Computed values

| formula | system | functional | remark | k$_B$ T² d ln k$_{fwd}$/dT at 250 °C [eV] | log10(k$_f$/s⁻¹) at 250 °C | log10(k_−1/s⁻¹) for the reverse step at 250 °C |
|---|---|---|---|---|---|---|
| amorphous HfO$_2$ surface with an OH density of 6.7 nm⁻² | reaction CH3S* + H* → MeSH at a full inhibitor layer of methanethiol (bound by MeSH + OH* → CH3S* + H2O; 3.3 per nm²), lateral cell area: 1.19 nm² | transition-state theory on HSE06-D3(BJ)//r2SCAN+rVV10 | r2SCAN+rVV10 missed its lab check on layers' densities and losses; an unconfirmed saddle; one patch of a glass that a learned potential made; with estimated vibrations | 0.92 | 4.6 | 12.3 |
| amorphous Al$_2$O$_3$ surface with an OH density of 7.2 nm⁻² | reaction C5HF6O2* + H* → Hhfac at a full inhibitor layer of hexafluoroacetylacetone (enol) (bound by Hhfac + OH* → C5HO2F6* + H2O; 2.7 per nm²), lateral cell area: 1.11 nm² | transition-state theory on rev-vdW-DF2//r2SCAN+rVV10 | r2SCAN+rVV10 missed its lab check on layers' densities and losses; one patch of a glass that a learned potential made; the slab has a lower form | 0.96 | 4.1 | 12.4 |